DFT results

PBEsol on HSE06 geometries predicts that the B_Al-Sc_Al complex in wurtzite AlN in P6₃mc, no. 186 (charge +1, spin 1/2, about Cs symmetry, nucleus: Al with 4 N at 1.87 to 1.93 Å, 1.93 Å from the atom with the most spin) (remark: the isotropic part lacks core polarization) has an isotropic ²⁷Al hyperfine coupling a of -19.7 MHz and an axial ²⁷Al hyperfine coupling b (A∥ = a + 2b) of 0.98 MHz. r2SCAN on HSE06 geometries predicts that Ir_Al in corundum (Al₂O₃) (charge -2, spin 1, about C3 symmetry, nucleus: Al with 6 O at 1.78 to 2.00 Å, 3.63 Å from the atom with the most spin, mean of 3 alike) (remark: this charge is never the stable one; the isotropic part lacks core polarization) has an isotropic ²⁷Al hyperfine coupling a of 2.05 MHz and an axial ²⁷Al hyperfine coupling b (A∥ = a + 2b) of 0.41 MHz.